DFT results

| compound | space group | theory | remark | result |
|---|---|---|---|---|
| lithium-doped ZnO with a dopant concentration of 10^19.3 cm⁻³, annealed at 750 °C after growth at 1300 °C, an anion share of 1 and a hydrogen partial pressure of 10^0 bar | - | VASP (PBEsol with hybrid band edges) | hydrogen from H2 or its compound with the anion, whichever gives it the lower chemical potential | acceptor ionization energy 0.400 eV |
| Ni1 Pt5 Ti2 | Pmm2 | r²SCAN | - | mass per unit volume 16.09 g cm⁻³; cohesive energy (E$_{coh}$) 6.13 eV atom⁻¹; electronic density of states at the Fermi level N(E$_{F}$) 0.421 per eV per atom |
| CuGaSe2 with 50% CuInSe2, doped with 10^15.7 cm⁻³ Zn, grown at 550 °C with anion share 1 and copper share 1 and 10^0 bar of hydrogen | - | VASP (PBEsol with hybrid band edges) | - | log10 hole carrier concentration (cm-3) 17.34; base-10 logarithm of the compensating charge per cubic centimeter 19.88; chemical potential excess over saturation -0.981 eV |
| Re1 S1 Te1 | F-43m | r2SCAN+rVV10 | - | mass per unit volume 8.98 g cm⁻³; cohesive energy (E$_{coh}$) 4.97 eV atom⁻¹ |
| orthorhombic magnesium silicon nitride | Pna2$_{1}$ | r²SCAN | - | clamped-ion permittivity ε$_{∞}$ computed with the r2SCAN functional 4.08 |
| Nd1 Ni2 Sb2 | P4/nmm | r²SCAN | 4f moments left out | magnetic moment per atom 0.00 μ_B/atom |
| strained Al$_{32}$Ga$_{16}$N$_{48}$:S with ε = −1% | - | VASP (PBEsol, Makov-Payne) | - | depth of the (+/−) level -0.472 eV; correlation energy (U) 1.04 eV; optical ionisation energy 0.238 eV |
| TbScBr2Cl4 | P42nm | r2SCAN+rVV10 | 4f levels left out | calculated bandgap energy 3.64 eV |
| NiInAsO6 | P312 | r2SCAN+rVV10 | - | average volume per atom 10.2 Å³ per atom |
| Mo4 Ru2 Se8 Sn1 | P-1 | r2SCAN+rVV10 | - | average volume per atom 20.5 Å³ per atom |
| N1 Te1 Th1 | P4/nmm | r2SCAN+rVV10 | - | magnetic moment per atom 0.00 μ_B/atom |
| ClV⁺ in 3C-SiC at (0, 0, +1)% strain, 6.48% ¹³C and 0.5% ²⁹Si | - | r2SCAN with broken-symmetry determinants | - | E(S=0) − E(S=1) 0.18 eV |
| I2 Sn1 Tb2 | R-3m | vdW-DF3-opt2 | - | mass per unit volume 6.70 g cm⁻³; energy above the lowest-energy combination of other phases -19 meV per atom; electronic density of states at the Fermi level N(E$_{F}$) 0.24 per eV per atom |
| Cs1 Pt1 Si1 (001) surface | P4/nmm | PBE | - | vacuum work function 1.80 eV |
| cubic perovskite potassium magnesium chloride | - | DD-RSH-CAM | - | calculated bandgap energy 8.14 eV |
| Cl1 I1 Rb1 | I4/mmm | r2SCAN+rVV10 | - | mass per unit volume 3.51 g cm⁻³; cohesive energy (E$_{coh}$) 2.71 eV atom⁻¹ |